Calculated properties

| Formula | Space group | Case | Theory | Result |
|---|---|---|---|---|
| Ag1 Ge2 P3 | No. 44 | - | DFT-LDA | lowest ω_opt(Γ) (< 0 if imaginary) 49.71 cm⁻¹ |
| Ag1 Al3 | No. 59 | - | r2SCAN meta-GGA | near-Fermi-level density of states (DOS, window half-width ≈ 0.2 eV) 0.280 states/eV per atom |
| Bi2 Hf6 Sn1 | No. 189 | -1.5% uniaxial strain parallel to [0001] | r2SCAN meta-GGA | near-Fermi-level density of states (DOS, window half-width ≈ 0.2 eV) 0.408 states/eV per atom; strain energy 2.010 meV/atom; longitudinal stress in uniaxial tension (+) or compression (−) -1.771 GPa |
| Hg2 S6 Sn1 Zn3 | No. 1 | -2.4% uniaxial strain parallel to [100] | DFT (PBEsol) | computed smallest direct gap 1.111 eV |
| Cr1 P1 Pt6 | No. 123 | - | rSCAN | magnetization M 0.52 μB/atom |
| Sc1 Ti4 Tl5 | No. 123 | - | r2SCAN meta-GGA | computed E_gap 0.00 eV |
| MgSnH6 | P312 | - | DFT (PBEsol) | Voigt–Reuss–Hill shear modulus 23.70 GPa; isotropic Young's modulus in the Voigt–Reuss–Hill (VRH) scheme 57.03 GPa; stiffness matrix element C11 55.67 GPa; stiffness matrix element C12 17.62 GPa; stiffness matrix element C13 17.21 GPa |
| As4 Mg1 O8 | No. 2 | - | HSE06 hybrid DFT | computed E_gap 2.61 eV |